Relaxed structures from a DFT study of interstitial Cu at the Sb core of the 90° Shockley partial in GaSb (F-43m)

They can include metastable forms and reference structures, such as a clean host or a free molecule. Learned potentials proposed many of the starting structures, and made any amorphous part.

The defect in the dipole's cell (CuGa288Sb288, charge -1), relaxed in r2SCAN:
577
Lattice="21.2393 -21.3152 0.0118 23.7565 21.3152 -0.032 0 0 17.3492" pbc="T T T"
Sb 22.11 -18.21 0.034
Ga 24.584 -17.306 0.026
Sb 16.937 -14.677 0.013
Sb 24.475 -14.648 0.015
Ga 19.447 -13.776 0.016
Ga 26.942 -13.708 0.005
Sb 11.874 -11.139 0.011
Sb 19.429 -11.11 0.012
Sb 26.917 -11.066 0
Ga 21.939 -10.219 0.008
Sb 21.985 -7.557 0.011
Ga 16.98 -6.667 0.003
Ga 24.493 -6.657 0.006
Ga 31.934 -6.687 -0.005
Ga 9.317 -6.63 0.015
Sb 39.256 -4.146 0.018
Sb 9.229 -3.96 0.022
Sb 17.109 -4.003 -0.001
Sb 24.623 -3.999 0.012
Sb 32.009 -4.047 -0.003
Ga 34.502 -3.226 -0.003
Ga 4.176 -3.101 0.027
Ga 19.661 -3.127 0.006
Ga 27.135 -3.09 0.006
Sb 20.009 -0.478 0.007
Sb 41.377 -0.498 0.01
Sb 27.416 -0.437 0.026
Ga 22.527 0.437 0
Ga 29.938 0.46 0.037
Sb 38.283 3.01 0
Sb 22.835 3.088 -0.002
Sb 30.381 3.101 -0.001
Sb 15.506 3.227 0
Ga 32.985 3.934 -0.005
Ga 17.984 4.042 -0.001
Ga 25.355 3.998 -0.004
Ga 40.786 3.973 -0.008
Sb 33.05 6.619 -0.01
Sb 18.062 6.673 -0.008
Sb 25.49 6.66 -0.006
Ga 20.548 7.546 -0.008
Ga 35.603 7.466 -0.015
Ga 28.008 7.554 -0.008
Sb 20.585 10.19 -0.01
Sb 28.06 10.219 -0.009
Ga 15.624 11.017 -0.015
Ga 23.069 11.094 -0.008
Ga 30.577 11.106 -0.013
Sb 15.611 13.639 -0.018
Sb 23.046 13.748 -0.006
Sb 30.563 13.776 -0.014
Ga 18.08 14.54 -0.005
Ga 25.534 14.652 -0.008
Sb 25.441 17.309 -0.005
Ga 20.434 18.157 -0.007
Sb 3.821 -0.442 0.123
Ga 8.607 0.434 0.083
Ga 38.871 0.398 0.102
Ga 1.294 0.455 0.081
Ga 14.939 0.667 0.345
Ga 12.653 0.66 1.348
Sb 13.236 -3.876 2.007
Sb 11.862 3.152 2.029
Sb 30.629 -11.073 2.142
Ga 13.178 -6.57 2.096
Ga 15.861 -3.062 2.147
Ga 7.029 4.067 2.129
Ga 14.276 4.142 2.133
Ga 9.412 7.611 2.101
Sb 18.339 -18.227 2.195
Ga 20.831 -17.314 2.194
Sb 20.724 -14.657 2.184
Sb 28.183 -14.606 2.156
Ga 15.625 -13.831 2.184
Ga 23.219 -13.761 2.179
Sb 15.639 -11.136 2.172
Sb 23.194 -11.102 2.174
Ga 10.622 -10.188 2.183
Ga 18.159 -10.23 2.183
Ga 25.686 -10.193 2.174
Ga 33.127 -10.242 2.157
Sb 18.21 -7.554 2.19
Sb 33.129 -7.612 2.161
Sb 10.642 -7.484 2.177
Sb 25.732 -7.539 2.172
Ga 35.629 -6.817 2.165
Ga 20.738 -6.673 2.182
Ga 28.232 -6.644 2.16
Sb 35.636 -4.209 2.165
Sb 5.477 -3.965 2.202
Sb 20.871 -4.009 2.193
Sb 28.354 -3.99 2.164
Ga 38.061 -3.216 2.18
Ga 23.4 -3.104 2.182
Ga 30.859 -3.1 2.166
Ga 7.986 -3.024 2.235
Sb 37.623 -0.62 2.202
Sb 31.211 -0.46 2.154
Sb 16.402 -0.442 2.244
Sb 23.682 -0.45 2.202
Ga 33.796 0.319 2.158
Ga 18.894 0.428 2.204
Ga 42.534 0.439 2.183
Ga 26.213 0.464 2.192
Sb 34.243 2.985 2.157
Sb 4.593 3.107 2.182
Sb 19.136 3.084 2.168
Sb 26.584 3.112 2.168
Ga 36.881 3.794 2.171
Ga 21.63 3.984 2.17
Ga 29.138 4.002 2.166
Sb 36.865 6.519 2.156
Sb 21.759 6.64 2.163
Sb 29.26 6.671 2.162
Sb 14.342 6.754 2.163
Ga 16.845 7.543 2.162
Ga 24.256 7.55 2.163
Ga 31.803 7.54 2.16
Sb 16.862 10.17 2.158
Sb 24.31 10.21 2.163
Sb 31.852 10.225 2.156
Ga 19.346 11.05 2.162
Ga 26.813 11.114 2.161
Sb 19.322 13.687 2.164
Sb 26.802 13.779 2.163
Ga 21.784 14.622 2.159
Ga 29.309 14.683 2.163
Sb 21.69 17.274 2.159
Ga 24.152 18.19 2.158
Sb 23.809 20.848 2.177
Ga 5.114 0.465 2.272
Sb 7.698 -0.357 2.425
Sb 12.667 -0.387 3.875
Ga 12.086 -2.986 4.229
Ga 10.666 4.113 4.229
Sb 16.937 -14.695 4.35
Sb 24.473 -14.645 4.347
Ga 26.954 -13.743 4.339
Sb 11.874 -11.135 4.349
Sb 19.433 -11.121 4.346
Sb 26.922 -11.089 4.336
Ga 14.382 -10.189 4.331
Ga 21.942 -10.225 4.343
Ga 29.408 -10.194 4.318
Sb 21.995 -7.563 4.342
Sb 14.411 -7.49 4.305
Sb 29.437 -7.549 4.328
Ga 24.501 -6.652 4.338
Ga 31.933 -6.693 4.329
Sb 32.009 -4.052 4.333
Sb 39.265 -4.124 4.341
Sb 24.641 -3.996 4.339
Ga 34.502 -3.229 4.332
Ga 27.153 -3.086 4.333
Sb 34.982 -0.643 4.329
Sb 27.468 -0.437 4.331
Ga 38.827 0.316 4.349
Ga 30.014 0.451 4.326
Sb 38.276 2.966 4.33
Sb 15.424 3.094 4.278
Sb 22.84 3.092 4.342
Sb 30.391 3.1 4.329
Sb 8.197 3.231 4.332
Ga 32.991 3.926 4.326
Ga 17.913 3.964 4.33
Ga 25.36 4.008 4.336
Ga 40.768 3.953 4.328
Sb 18.034 6.616 4.328
Sb 33.055 6.614 4.325
Sb 10.647 6.744 4.253
Sb 25.499 6.672 4.332
Ga 20.524 7.51 4.332
Ga 35.604 7.474 4.321
Ga 13.124 7.606 4.33
Ga 28.019 7.575 4.329
Sb 13.121 10.229 4.325
Sb 20.571 10.16 4.329
Sb 28.084 10.246 4.328
Ga 15.629 11.03 4.327
Ga 23.054 11.08 4.33
Ga 30.607 11.153 4.323
Sb 15.618 13.65 4.324
Sb 23.03 13.738 4.328
Sb 30.627 13.84 4.325
Ga 18.083 14.561 4.329
Ga 25.517 14.64 4.328
Sb 25.413 17.298 4.328
Ga 20.449 18.17 4.33
Sb 22.11 -18.206 4.36
Ga 24.589 -17.3 4.358
Ga 19.445 -13.786 4.352
Ga 16.954 -6.63 4.356
Ga 9.4 -6.515 4.356
Sb 17.046 -3.955 4.368
Sb 9.427 -3.8 4.363
Ga 4.139 -3.112 4.357
Ga 19.618 -3.106 4.356
Sb 3.774 -0.451 4.364
Sb 19.95 -0.455 4.438
Sb 41.378 -0.492 4.357
Ga 15.149 0.42 4.396
Ga 22.484 0.443 4.389
Ga 1.26 0.456 4.357
Ga 8.803 0.668 4.692
Ga 11.081 0.652 5.699
Sb 11.816 3.146 6.376
Ga 9.419 7.59 6.441
Sb 18.344 -18.232 6.527
Ga 20.834 -17.318 6.529
Sb 20.726 -14.659 6.523
Sb 28.177 -14.601 6.523
Ga 15.622 -13.833 6.509
Ga 23.221 -13.764 6.519
Sb 15.639 -11.139 6.495
Sb 23.193 -11.104 6.513
Sb 30.631 -11.086 6.481
Ga 10.622 -10.192 6.518
Ga 18.162 -10.241 6.51
Ga 25.685 -10.194 6.502
Ga 33.119 -10.229 6.501
Sb 18.219 -7.568 6.505
Sb 33.125 -7.603 6.501
Sb 10.64 -7.49 6.522
Sb 25.73 -7.538 6.506
Ga 35.627 -6.815 6.504
Ga 20.745 -6.681 6.507
Ga 13.173 -6.574 6.494
Ga 28.229 -6.642 6.497
Sb 35.633 -4.209 6.501
Sb 5.449 -3.993 6.514
Sb 20.882 -4.019 6.505
Sb 28.348 -3.988 6.503
Sb 13.223 -3.878 6.483
Ga 38.059 -3.218 6.502
Ga 7.947 -3.051 6.511
Ga 23.412 -3.112 6.505
Ga 30.854 -3.103 6.5
Sb 37.616 -0.623 6.495
Sb 23.741 -0.462 6.513
Sb 31.19 -0.461 6.505
Ga 33.772 0.313 6.497
Ga 42.575 0.437 6.516
Ga 26.254 0.466 6.491
Sb 34.236 2.98 6.496
Sb 4.583 3.12 6.518
Sb 19.105 3.073 6.507
Sb 26.593 3.116 6.501
Ga 36.875 3.791 6.482
Ga 14.299 4.009 6.465
Ga 21.613 3.971 6.503
Ga 29.144 4.005 6.495
Ga 7.032 4.076 6.525
Sb 36.863 6.517 6.489
Sb 21.75 6.631 6.502
Sb 14.323 6.659 6.482
Sb 29.262 6.673 6.495
Ga 16.818 7.511 6.492
Ga 24.249 7.541 6.498
Ga 31.804 7.541 6.489
Sb 16.852 10.147 6.493
Sb 24.304 10.202 6.497
Sb 31.851 10.225 6.491
Ga 19.337 11.04 6.496
Ga 26.806 11.103 6.494
Sb 19.321 13.681 6.493
Sb 26.789 13.765 6.494
Ga 21.785 14.621 6.499
Ga 29.293 14.661 6.486
Sb 21.697 17.276 6.498
Ga 24.161 18.197 6.503
Sb 23.87 20.862 6.523
Ga 15.813 -3.023 6.561
Sb 7.352 -0.432 6.614
Ga 18.652 0.433 6.599
Ga 4.875 0.459 6.566
Sb 16.055 -0.361 6.747
Sb 11.075 -0.416 8.206
Ga 29.408 -10.19 8.65
Sb 14.444 -7.542 8.64
Ga 11.73 -3.013 8.556
Ga 38.871 0.394 8.585
Ga 29.935 0.461 8.638
Ga 10.68 4.094 8.562
Sb 10.637 6.724 8.609
Ga 13.123 7.573 8.645
Sb 13.119 10.203 8.648
Sb 22.109 -18.21 8.702
Ga 24.583 -17.306 8.698
Sb 16.937 -14.677 8.683
Sb 24.475 -14.648 8.688
Ga 19.447 -13.776 8.688
Ga 26.942 -13.709 8.68
Sb 11.874 -11.139 8.688
Sb 19.428 -11.11 8.685
Sb 26.916 -11.066 8.674
Ga 14.391 -10.226 8.666
Ga 21.939 -10.219 8.681
Sb 21.985 -7.558 8.683
Sb 29.438 -7.547 8.662
Ga 16.98 -6.667 8.677
Ga 24.493 -6.657 8.676
Ga 31.933 -6.686 8.67
Ga 9.317 -6.63 8.691
Sb 39.256 -4.145 8.662
Sb 9.229 -3.959 8.697
Sb 17.109 -4.003 8.674
Sb 24.623 -3.999 8.681
Sb 32.008 -4.046 8.67
Ga 34.5 -3.22 8.665
Ga 4.175 -3.101 8.701
Ga 19.661 -3.127 8.68
Ga 27.134 -3.091 8.667
Sb 35.002 -0.633 8.677
Sb 20.009 -0.478 8.68
Sb 41.38 -0.497 8.675
Sb 27.414 -0.437 8.67
Ga 22.527 0.438 8.671
Ga 1.294 0.455 8.744
Sb 38.282 3.009 8.654
Sb 8.259 3.115 8.663
Sb 22.835 3.089 8.672
Sb 30.381 3.101 8.665
Sb 15.506 3.227 8.675
Ga 32.984 3.934 8.659
Ga 17.985 4.042 8.674
Ga 25.355 3.998 8.668
Ga 40.784 3.973 8.657
Sb 33.049 6.619 8.66
Sb 18.062 6.673 8.667
Sb 25.49 6.66 8.668
Ga 20.548 7.547 8.67
Ga 35.602 7.466 8.658
Ga 28.008 7.554 8.665
Sb 20.584 10.191 8.67
Sb 28.061 10.219 8.665
Ga 15.623 11.018 8.661
Ga 23.069 11.094 8.666
Ga 30.578 11.107 8.661
Sb 15.61 13.64 8.662
Sb 23.045 13.748 8.666
Sb 30.563 13.777 8.661
Ga 18.08 14.541 8.66
Ga 25.533 14.651 8.667
Sb 25.44 17.309 8.668
Ga 20.435 18.158 8.661
Sb 3.821 -0.442 8.794
Ga 8.607 0.434 8.757
Ga 14.939 0.666 9.021
Ga 12.653 0.66 10.024
Sb 13.237 -3.876 10.682
Sb 37.662 -0.647 10.694
Ga 33.642 0.346 10.722
Sb 11.862 3.152 10.704
Sb 28.182 -14.608 10.83
Sb 15.638 -11.139 10.846
Sb 23.191 -11.104 10.848
Sb 30.627 -11.076 10.816
Ga 25.682 -10.196 10.847
Ga 33.125 -10.246 10.83
Sb 33.122 -7.618 10.836
Sb 25.724 -7.543 10.844
Ga 35.621 -6.816 10.843
Ga 28.221 -6.652 10.831
Ga 13.179 -6.57 10.771
Sb 35.618 -4.206 10.839
Sb 28.334 -3.997 10.833
Ga 38.054 -3.246 10.823
Ga 15.863 -3.062 10.822
Ga 30.835 -3.113 10.831
Sb 31.102 -0.462 10.799
Ga 42.551 0.456 10.829
Sb 34.222 2.981 10.832
Sb 19.137 3.083 10.843
Sb 26.584 3.112 10.839
Ga 36.879 3.771 10.829
Ga 21.632 3.982 10.846
Ga 29.136 4.001 10.833
Ga 7.027 4.066 10.802
Ga 14.276 4.143 10.807
Sb 36.862 6.505 10.829
Sb 21.76 6.639 10.839
Sb 29.26 6.67 10.834
Sb 14.342 6.755 10.837
Ga 16.845 7.542 10.837
Ga 24.257 7.549 10.838
Ga 31.803 7.539 10.832
Ga 9.411 7.608 10.775
Sb 16.862 10.17 10.833
Sb 24.311 10.209 10.837
Sb 31.852 10.224 10.83
Ga 19.343 11.059 10.839
Ga 26.813 11.113 10.836
Sb 19.317 13.699 10.839
Sb 26.802 13.778 10.838
Ga 21.785 14.617 10.832
Ga 29.309 14.682 10.838
Sb 21.692 17.27 10.825
Ga 24.153 18.189 10.832
Sb 23.82 20.849 10.847
Sb 18.342 -18.217 10.863
Ga 20.837 -17.313 10.866
Sb 20.724 -14.656 10.857
Ga 15.622 -13.835 10.854
Ga 23.219 -13.762 10.852
Ga 10.623 -10.189 10.859
Ga 18.159 -10.232 10.857
Sb 18.21 -7.555 10.864
Sb 10.642 -7.485 10.853
Ga 20.738 -6.674 10.855
Sb 5.477 -3.965 10.876
Sb 20.872 -4.009 10.865
Ga 23.402 -3.105 10.853
Ga 7.986 -3.024 10.91
Sb 23.687 -0.451 10.869
Sb 16.404 -0.442 10.92
Ga 18.897 0.427 10.88
Ga 5.113 0.465 10.944
Ga 26.219 0.463 10.851
Sb 4.592 3.106 10.855
Sb 7.697 -0.356 11.099
Sb 12.668 -0.386 12.551
Ga 12.086 -2.986 12.904
Ga 10.665 4.113 12.903
Sb 10.647 6.744 12.928
Sb 22.11 -18.207 13.034
Ga 24.588 -17.303 13.032
Sb 16.943 -14.676 13.024
Sb 24.469 -14.65 13.021
Ga 19.454 -13.779 13.027
Ga 26.949 -13.752 13.013
Sb 11.875 -11.142 13.024
Sb 19.435 -11.116 13.02
Sb 26.91 -11.101 13.011
Ga 14.382 -10.192 13.005
Ga 21.943 -10.223 13.018
Ga 29.394 -10.215 12.993
Sb 21.994 -7.562 13.017
Sb 29.405 -7.576 13.002
Sb 14.411 -7.492 12.98
Ga 24.498 -6.653 13.013
Ga 31.896 -6.74 13.003
Ga 16.955 -6.631 13.031
Ga 9.4 -6.514 13.031
Sb 31.936 -4.11 13.007
Sb 39.245 -4.1 13.017
Sb 17.048 -3.956 13.043
Sb 24.635 -3.997 13.014
Sb 9.428 -3.799 13.037
Ga 34.419 -3.314 13.006
Ga 4.14 -3.112 13.032
Ga 19.621 -3.107 13.03
Ga 27.147 -3.09 13.008
Sb 34.425 -0.693 12.999
Sb 3.777 -0.452 13.04
Sb 41.47 -0.519 13.033
Sb 27.444 -0.439 13.006
Cu 36.825 -0.313 13.035
Ga 39.032 0.397 13.011
Ga 1.264 0.457 13.031
Ga 29.974 0.46 13.001
Sb 38.305 2.995 13.003
Sb 15.424 3.095 12.953
Sb 22.843 3.09 13.016
Sb 30.379 3.102 13.004
Sb 8.196 3.231 13.006
Ga 32.977 3.929 13.001
Ga 17.914 3.963 13.004
Ga 25.363 4.005 13.011
Ga 40.8 3.98 13.003
Sb 18.034 6.615 13.002
Sb 33.051 6.614 13
Sb 25.501 6.669 13.006
Ga 20.523 7.512 13.006
Ga 35.604 7.464 12.996
Ga 13.124 7.606 13.004
Ga 28.021 7.572 13.003
Sb 13.12 10.228 13
Sb 20.57 10.163 13.004
Sb 28.085 10.244 13.002
Ga 15.63 11.029 13.001
Ga 23.055 11.079 13.004
Ga 30.608 11.152 12.998
Sb 15.617 13.649 12.998
Sb 23.031 13.737 13.003
Sb 30.628 13.839 12.999
Ga 18.077 14.575 13.006
Ga 25.518 14.639 13.002
Sb 25.414 17.298 13.003
Ga 20.45 18.127 13.005
Sb 19.959 -0.456 13.113
Ga 15.15 0.421 13.071
Ga 22.496 0.439 13.063
Ga 8.802 0.668 13.367
Ga 11.08 0.652 14.375
Sb 11.815 3.147 15.051
Ga 14.299 4.01 15.139
Ga 9.418 7.587 15.116
Sb 18.349 -18.221 15.208
Ga 20.843 -17.317 15.207
Sb 20.727 -14.658 15.199
Sb 28.176 -14.604 15.198
Ga 15.62 -13.837 15.189
Ga 23.222 -13.765 15.194
Sb 15.637 -11.142 15.17
Sb 23.191 -11.105 15.189
Sb 30.628 -11.091 15.156
Ga 10.622 -10.193 15.191
Ga 18.161 -10.242 15.186
Ga 25.682 -10.197 15.177
Ga 33.116 -10.235 15.177
Sb 18.219 -7.57 15.181
Sb 33.117 -7.611 15.175
Sb 10.64 -7.491 15.196
Sb 25.721 -7.542 15.183
Ga 35.619 -6.822 15.174
Ga 20.745 -6.682 15.184
Ga 13.173 -6.574 15.168
Ga 28.218 -6.648 15.175
Sb 35.612 -4.214 15.173
Sb 5.449 -3.994 15.189
Sb 20.884 -4.02 15.182
Sb 28.33 -3.994 15.184
Sb 13.224 -3.878 15.157
Ga 38.045 -3.254 15.21
Ga 7.947 -3.05 15.185
Ga 23.414 -3.113 15.184
Ga 30.833 -3.115 15.184
Ga 15.814 -3.023 15.235
Sb 23.747 -0.463 15.196
Sb 31.089 -0.462 15.211
Ga 4.874 0.458 15.243
Ga 26.261 0.464 15.184
Ga 42.592 0.455 15.223
Sb 34.216 2.977 15.172
Sb 4.582 3.119 15.194
Sb 19.107 3.072 15.182
Sb 26.593 3.114 15.179
Ga 36.875 3.768 15.171
Ga 21.614 3.969 15.177
Ga 29.142 4.003 15.177
Ga 7.03 4.075 15.2
Sb 36.86 6.503 15.164
Sb 21.751 6.63 15.175
Sb 14.322 6.661 15.156
Sb 29.263 6.671 15.173
Ga 16.818 7.51 15.166
Ga 24.25 7.54 15.172
Ga 31.803 7.541 15.167
Sb 16.852 10.147 15.167
Sb 24.305 10.201 15.172
Sb 31.851 10.224 15.167
Ga 19.335 11.047 15.169
Ga 26.806 11.102 15.169
Sb 19.317 13.691 15.169
Sb 26.789 13.764 15.168
Ga 21.787 14.617 15.176
Ga 29.293 14.661 15.161
Sb 21.7 17.273 15.182
Ga 24.164 18.198 15.179
Sb 23.88 20.865 15.203
Sb 7.352 -0.432 15.291
Ga 33.629 0.341 15.275
Ga 18.657 0.432 15.272
Sb 37.633 -0.657 15.373
Sb 16.058 -0.361 15.421
Sb 11.074 -0.416 16.88
Ga 11.729 -3.013 17.229
Ga 10.679 4.094 17.238
Ga 14.391 -10.226 17.342
Ga 29.409 -10.19 17.324
Sb 14.444 -7.541 17.315
Sb 29.438 -7.546 17.337
Sb 35.006 -0.638 17.304
Sb 8.259 3.115 17.338
Sb 10.637 6.724 17.285
Ga 13.123 7.573 17.321
Sb 13.119 10.203 17.324
